* InGaTe<sub>2</sub>(101) (space group I4/mcm), 7.8 Å thick film: HISS CBM depth below vacuum 3.86 eV
* MgSnN<sub>2</sub>, (100) surface slab, ~9 Å slab cut parallel to {10-10} of the hexagonal parent structure, with Ge occupying the outermost Sn sites: DFT-HSE06 CBM depth below vacuum 3.76 eV
* KAg3Te2 (space group C2/m), (100) surface, 15.7 Å film: DFT-r2SCAN CBM depth below vacuum 3.58 eV
* InGaS<sub>2</sub>(010) (space group P2<sub>1</sub>/m), 11.0 Å thick film: DFT-r2SCAN CBM depth below vacuum 3.61 eV
* MgSn<sub>4</sub>ZnO<sub>6</sub> (space group Cm), atomically thin sheet, 1L: HISS (remark: doubtful) CBM depth below vacuum 2.33 eV
* MgCN2 (space group R-3m), (11-20) surface, 4.9 Å film: BLYP CBM depth below vacuum 1.84 eV
* B5P2AsSb2 (space group C2), (100) surface, 11.5 Å film: HISS CBM depth below vacuum 4.29 eV
* TlTaSe<sub>3</sub>(001) (space group Pnma), 14.7 Å thick film: DFT-HSE06 CBM depth below vacuum 4.56 eV
* Zr<sub>2</sub>Ni<sub>2</sub>GaSb(110) (space group I-42d), 4.2 Å thick film: DFT-PBEsol CBM depth below vacuum 3.86 eV
* HgZn<sub>2</sub>SSe<sub>2</sub>(010) (space group Cm), 8.0 Å thick film: DFT-PBEsol CBM depth below vacuum 4.25 eV
* BaZrN<sub>2</sub>, (100) surface slab, approx. thickness 10 Å, Sr instead of the outermost Ba: vdW-DF3-opt2 CBM depth below vacuum 2.17 eV
* MgZn<sub>3</sub>S<sub>3</sub>Se(11-20) (space group P3m1), 3.9 Å thick film: DFT-PBEsol CBM depth below vacuum 3.26 eV
* PtTl₂Cl₄Br₂ (space group I4/mmm, #139), (101) surface, 11.4-Å-thick slab: DFT-r2SCAN CBM depth below vacuum 5.21 eV
* TlF, (010) film, about 9 Å thick, with Cs for the outermost Tl: DFT-HSE06 CBM depth below vacuum 0.62 eV
* scheelite-type YVO4 (space group I41/a), (101) surface, 13.7 Å film: N12 CBM depth below vacuum 2.90 eV
* CsNa<sub>2</sub>TaS<sub>4</sub>(100) (space group I-42m), 7.2 Å thick film: TM CBM depth below vacuum 2.92 eV